Simulation summary

LAK on r2SCAN geometries gives an O atom (bonded to 3 Ga; 2.88 Å from the defect) at an O vacancy holding one H (charge -1; as H on metal; the missing O was bonded to 3 Ga; nearest metals Ga at 1.4 Å, Ga at 1.9 Å, Ga at 2.0 Å, Ga at 3.2 Å and Ga at 3.5 Å) in amorphous In-Ga oxide (In:Ga = 1:5) (remark: such values missed their lab check; a learned potential made the glass; metals trap two of the electrons, and in HSE06 such forms are almost never as stable as charge +1) a quadrupole coupling C_Q of ¹⁷O of 5.45 MHz.

transition-state theory on HSE06-D3(BJ)//r2SCAN+rVV10 gives the reaction GeH3SiH3(g) + H* → GeH3* + SiH4(g) (exchange with a surface group; the molecule's Ge atom gives one of its own H atoms to the leaving group, and takes the surface's) at a surface Ge atom on H-terminated Ge(110) (cell cross-section 1.36 nm² parallel to the surface) (remark: not checked against measurements) a log10 of the rate of crossing the barrier in s⁻¹ (from the gas at 1 Torr, per free site, 300 °C) of -7.7, a log10 of the rate of crossing the barrier in s⁻¹ (from the gas at 1 Torr, per free site, 400 °C) of -6.1, a log10 of the rate of crossing the barrier in s⁻¹ (from the gas at 1 Torr, per free site, 500 °C) of -4.9, a log10 of the rate constant of crossing the barrier in s⁻¹ (from the adsorbed state, 300 °C) of 0.0, a log10 of the rate constant of crossing the barrier in s⁻¹ (from the adsorbed state, 400 °C) of 1.9 and a log10 of the rate constant of crossing the barrier in s⁻¹ (from the adsorbed state, 500 °C) of 3.3.

DFT-HSE06 predicts that Ga-for-Si substitution near the interface of a-SiO2 capping a-InGaZnO4 (model 2) (distance to interface 1 = 2.8 Å, in a-SiO2, O coordination number 4) (remark: one site in one model; shallow levels aren't counted; a charge that is stable in HSE06 wasn't tried in r2SCAN) has a stable charge with the Fermi level at the VBM of amorphous InGaZnO4 of 1 e and a stable charge with the Fermi level at the CBM of amorphous InGaZnO4 of -1 e.

DFT-r2SCAN gives Li on Ga's site next to a vacancy of O in β-Ga2O3 (C2/m) (charge 0, on the O site with 3 Ga at 1.84 to 1.94 Å and the Ga site with 4 O at 1.84 to 1.87 Å, atom: Ga with 5 O at 1.89 to 2.03 Å, 2.2 Å from the defect) a Bader charge of Ga (ground state) of 1.93 e and a change in the Bader charge of Ga (from the perfect crystal) of -0.07 e.

r2SCAN+rVV10 gives the band of the bend of CH bonded to two C and Ru (mixed with the C-C stretch of CH bonded to two C and Ru; the 3rd highest in wavenumber of 6 such; 2 modes per cell) at the reacting site after the step O-H* + RuCpEt(CO)2 → O-Ru(C5H5)(CO)2* + C2H6 on α-cristobalite SiO2(101) with 4.9 single silanols per nm² (1.6 nm² cell) (remark: not checked against measurements; the product may have lower forms) an infrared intensity (per cell, field normal to the surface) of 5.1 km/mol.

r2SCAN+rVV10 gives PH3 adsorbed on bare TaC(100) (coverage 0.78 per nm², intact) a deformation energy of the surface of 0.13 eV, a deformation energy of the adsorbate of 0.04 eV, an interaction energy of the deformed adsorbate and surface of -1.21 eV, a nonlocal dispersion term of the adsorption energy of -0.22 eV, a zero-point energy change on adsorption of 0.08 eV and a highest harmonic wavenumber of the adsorbate of 2418 cm-1.

DFT-HSE06 predicts that Hf replacing Si near the interface of (100)-oriented orthorhombic Hf0.5Zr0.5O2 on amorphous SiO2 (distance to interface 2 = 1.2 Å, in a-SiO2, O coordination number 4) (remark: one site in one model; its rebonding leaves an atom further out short of a bond; involves a charge at which the stack's own anions bond to each other; this method missed its lab check) has a transition level above valence band of orthorhombic Hf0.5Zr0.5O2 (+2/0) of 1.14 eV, a transition level below conduction band of orthorhombic Hf0.5Zr0.5O2 (+2/0) of 4.43 eV, a transition level above valence band of amorphous SiO2 (+2/0) of 1.62 eV and a transition level below conduction band of amorphous SiO2 (+2/0) of 5.85 eV.

RPBE ΔSCF on r2SCAN+rVV10 geometries gives an O atom (in C3NiO3; bonded to C; one of 3 alike) of the adsorbed product of the step Ni(CO)4 → Ni(CO)3* + CO* on bare Al(111) (coverage 0.91 per nm²) (remark: not checked against measurements; the product may have lower forms) a core-level O 1s binding-energy shift (relative to O bonded to C in gaseous Ni(CO)4, after adding the adsorbate-free surface's work function) of -3.26 eV.